Calculated properties

TaGeH [P-6m2], (20-21) surface
functional: r2SCAN
surface energy: 1.96 J/m^2

RaMgCrF7 [P21/c], (10-2) surface, no spin
functional: r²SCAN+U
surface energy: 0.55 J/m^2

Sr2CaWO6(0 1 1) slab [P21/c]
functional: r²SCAN+rVV10
remark: perhaps lowered by a distortion
surface energy: 1.41 J/m^2

ZnGa3ON3(1 1 0) slab [Pmn21]
functional: r2SCAN
surface energy: 1.75 J/m^2